formula  case  method  remark  theoretical energy band gap (counting any defect levels) [eV]
wurtzite AlN with 8.33% Lu on the cation sublattice  (0001) film, +3% biaxial strain, one Al₄₄Lu₄N₄₈ SQS  HSE06 on r2SCAN+rVV10 geometries  this method missed its lab check  4.65